DFT results

Task: estimate the DD-PBE0 on HSE06 geometries result for a substitutional Ni impurity at the Si site in 4H-carborundum (space group P6$_3$mc) (4H polytype, charge +1, spin 1/2, on the hexagonal site of Si, about Cs symmetry, nucleus: C with 3 Si at 1.90 to 1.91 Å and 1 Ni at 1.93 Å, 1.93 Å from the atom with the most spin).
Answer: ¹³C Fermi contact term a -1.51 MHz, anisotropic ¹³C HFC A$_{aniso}$ (A∥ = A$_{iso}$ + 2A_aniso) -3.87 MHz and Voronoi atomic spin population ρ -0.003 electrons